First-principles data

Compound, Space group, System, Method, Remark, Magnetic moment [μ_B/atom]
MnNi2Li, Fm-3m, on the lattice of MnPd2Li, WC, -, 1.13
CuMo2O8Zn, P-1, -, PBEsol+SOC, -, 0.08
Co2Ni3Pt2, R-3m, -1.2% strain applied along the [1-100] axis, r²SCAN, -, 0.96
FeMn3Pt4, P4/mmm, -, GGA-PBEsol, not the ground state, 1.97
F6FeMg, R-3, -, r²SCAN, -, 0.50
FeNiPd2, P2/m, under an applied pressure of 4 GPa, MN15-L, -, 1.15
CrF3Rb, C2/m, -, MS-B86bl, -, 0.80
VTe2, P-6m2, on the lattice of MoTe2, rev-vdW-DF2, -, 0.30